Q: What does RPBE give for interstitial C at the (101) twin boundary in MnP-type NiSi (one solute atom per 1.01 nm²) (remark: not checked against measurements)?
A: The lowest segregation energy relative to an interstitial site in bulk NiSi (negative = favored) is -1.15 eV.